Computed values

Task: estimate the PBEsol result for the (11-20) surface of NiFe (space group R-3m, rhombohedral) (film 4.9 angstroms in thickness).
Answer: net spin moment 1.7 μB/atom

Task: estimate the r²SCAN+D3(BJ) result for a nanosheet of 3R-moly disulfide (3-layer slab).
Answer: average distance from each atom to its closest neighbor 2.401 Å, geometric thickness (center to center of the outermost atoms) 15.44 Å and mean layer spacing 6.165 Å